Formula & Space group & Case & Functional & Remark & Result \\
\hline
LiIrGa2 & Fm-3m & Sn substituting for Ga, 1 in 16 & DFT-PBEsol & - & density of states within about 0.4 eV of the Fermi energy 0.410 states/eV per atom \\
Zr$_{2}$TaWC$_{4}$ & P2/m & - & rev-vdW-DF2 & - & density of states within about 0.4 eV of the Fermi energy 0.304 states/eV per atom \\
titanium orthosilicate (TiSiO$_{4}$) & P$\bar{4}$2$_{1}$m & (001) surface, 17.1-Å-thick slab & revTPSS & - & valence band maximum below the vacuum level 5.0 eV \\
Ba$_{3}$CaW$_{2}$O$_{6}$F$_{8}$ & P1 & - & PET-OMAD-S (machine-learned potential) & doubtful: the cell and its end members may not have kept one structure & mixing enthalpy with respect to Cc Ba$_{2}$WO$_{3}$F$_{4}$ and Cc Ca$_{2}$WO$_{3}$F$_{4}$ 8.570 meV atom⁻¹ \\
Ti$_{3}$SiO(110) & Cmcm & 11.9-Å-thick slab & DFT-PBEsol & - & surface energy γ 2.3 J m⁻² \\
Hf4InTe8 & R-3m & neutral Hf vacancy (site 2 of 2), 26-atom cell, from the pure elements & r²SCAN+SOC & doubtful: it includes the strain energy of another functional's geometry & formation energy 3.8 eV \\
SbGaSe$_{2}$Te & - & Se-site Br (Br$_\text{Se}$) (2-fold site) in a sheet, site fraction 1/8 & DFT-PBEsol & - & energy of substitution -0.4 eV \\
infinite-layer CaCuO$_{2}$ & - & Cu-site Te (Te$_\text{Cu}$), site fraction 1/8 & r²SCAN+SOC & - & energy of substitution 1.2 eV \\